DFT results

- non-crystalline HfO₂ confined between the (001) faces of two TaN electrodes, Ta atom (bonded to 5 N at 2.16 to 2.30 Å, 1 O at 2.20 Å and 2 Ta at 2.71 to 2.80 Å; in the electrode's outer plane) in a stack: r2SCAN ΔSCF (remark: atoms' shifts narrowly missed their lab check; one small model of the interface) difference of the Ta 4f binding energy from that of gaseous TaF5 (the solid's counted from the Fermi level, and the gas's from the vacuum level) -11.89 eV, core-level Ta 4f binding-energy shift (relative to the mean line inside the electrode) -0.13 eV